Computed values

When Al4SiGe3P4 (Cm) (+1% biaxial strain in the (001) plane) is calculated with DD-r²SCANH, the calculated electronic band gap is 1.3 eV.
We ran PET-OMat-S (machine-learned potential) on Al1 Ir1 Ti1 Zn1 (No. 216) (remark: without LO-TO splitting) and found that its highest-frequency Γ mode without LO–TO splitting is 283 cm-1.